DFT results

Crystal, Symmetry, Functional, VRH shear modulus G [GPa], Aggregate Young's modulus Y (VRH) [GPa], Elastic constant C11 [GPa], Elastic constant C12 [GPa], Elastic constant C13 [GPa], Elastic constant C33 [GPa]
Ni2Ir4GaAl, P4/mmm, MACE-MPA-0 (machine-learned potential), 65.16, 180.5, 391.4, 146.2, 243.8, 297.8